[r2SCAN (VASP, unrelaxed, k points: 2)] sample 1 of the contact of amorphous Ti₀.₅₀(Si,Ge)0.50 on Si₀.₅Ge₀.₅ with Ge replaced by Al at plane 4, site 3 (2 Ge and 2 Si neighbours): E_seg relative to the bulk = -0.2 eV, change in n-type Schottky barrier height = 0.851 eV
[r2SCAN (VASP, free layers: 2, k points: 12, layers: 4)] O/Ru(0001) at +1% strain: energy of adsorption of oxygen at 1/4 ML surface coverage = -3.10 eV, differential O adsorption energy from 1/4 to 1/2 ML = -2.43 eV
[RPA (GPAW, free layers: 2, k points: 12, layers: 4)] O on 2 ML Co/Ni(111) under -2% strain: energy of adsorption of oxygen at 1/4 ML surface coverage = -2.93 eV, differential O adsorption energy from 1/4 to 1/2 ML = -1.07 eV
[r2SCAN (our DFT code, mesh ang: 32)] a Σ11(113) grain boundary in Co with P for its tight atom: energy of segregation per defect = -0.23 eV, interfacial energy of the grain boundary = 0.21 J/m2
[the mean of r2SCAN and BEEF-vdW] O-covered Pd(111) prepared by dosing 3 L of O₂ at 350 K: differential adsorption energy ΔE_diff of the last O adatoms = -1.41 eV, E_ads,avg(O) = -1.42 eV
[r2SCAN (VASP, on a learned potential's structure, cutoff ev: 450, mesh ang: 32, semicore: True)] a (11-21) grain boundary in Ru with O in hole 1: energy of segregation per defect = -0.88 eV, interfacial energy of the grain boundary = 0.36 J/m2
[r²SCAN] Ru grain boundary on (101̄3) with its tightly packed Ru atom replaced by S: energy of segregation per defect = -0.95 eV, GB expansion e_GB = 0.640 Å
[the mean of r2SCAN and BEEF-vdW] oxygen on W(110), after 3 L of O2 at 300 K: differential adsorption energy ΔE_diff of the last O adatoms = -4.08 eV, E_ads,avg(O) = -4.08 eV
[HSE06 + spin-orbit coupling] Sb substituting for Si in plane 3 (site 3, 4 Si neighbors) at the a-Ni₀.₅₀Si₀.₅₀/Si interface, sample 4: E_seg relative to the bulk = -0.83 eV, change in n-type Schottky barrier height = -0.824 eV
[r2SCAN (VASP, relaxed, arrangements: 3, test path: True)] O–Si(IV)–O pathway for silicon migration at the interface between (001) silicon and SiO₂ at a strain of +0.7% (model A, around site 18, 144° and 154° Si–O–Si angles): diffusion barrier = 1.96 eV
[r²SCAN] Σ9(114) grain boundary in Mo, second form, with its roomy atom taken out and its tight atom taken out: energy of segregation per defect = -3.16 eV, interfacial energy of the grain boundary = 2.202 J/m2, GB expansion e_GB = 0.323 Å
[r2SCAN (our DFT code, on VASP's structure, k points: 3)] wide sample 1 of the contact of amorphous Ti₀.₅₀Si₀.₅₀ on silicon with Si replaced by Se at plane 5, site 8 (4 Si neighbours): E_seg relative to the bulk = -0.2 eV, change in n-type Schottky barrier height = -0.294 eV
[HSE06] germanium diffusion via Si⁰ → Si³⁺ → O at a -3.0%-strained Si(110)–SiO₂ interface (model G, entry site 7, Si–Si distance of 2.42 Å, Si–O–Si bond angle of 128°): diffusion barrier = 1.60 eV
[HSE06 (CP2K, on relaxed structures, auxiliary basis: admm-tz2p, force limit: 0.025)] P diffusion jump via Si⁰–Si³⁺–O at the SiO₂/Si(110) interface (model C, entry 40, d(Si–Si) = 2.34 Å, ∠Si–O–Si = 140°): diffusion barrier = 1.53 eV
[PET-MAD (a learned potential)] Σ5(310) GB in Rh with interstitial B at site 2: energy of segregation per defect = -1.06 eV, GB expansion e_GB = 0.502 Å
[the mean of r2SCAN and BEEF-vdW] O2 on a monolayer of Ru on Re(0001), with oxygen at 3/4 ML: O₂ dissociation energy barrier ΔE‡ = 0.26 eV, energy of dissociative adsorption of O₂ = -3.39 eV, initial work function before O₂ adsorbs = 6.37 eV